Computed values

Q: What does r2SCAN give for half-Heusler HfPdSn?
A: The bulk modulus B0 is 136 GPa.

Task: estimate the MACE-MPA-0 (machine-learned potential) result for Ge2SSe in R-3m.
Answer: bulk modulus B0 65 GPa

Q: What does PBEsol give for cubic CaZrO3 in Pm-3m?
A: The bulk modulus B0 is 167 GPa.
Experiment gives CaZrO3 (Pnma) a bulk modulus of 154 GPa.

Task: estimate the PBEsol result for Al3PAsSb in P3m1.
Answer: bulk modulus B0 68 GPa